DFT results

Mo₂IrO₆ [P3̄m1, #164], 10 GPa
functional: HSE
remark: not the ground state
near-Fermi-level density of states (DOS, window half-width ≈ 0.2 eV): 0.116 states/eV per atom
spin polarization P close to the Fermi level: 7.44 %
maximum spin magnetic moment on a single atom: 1.410 μB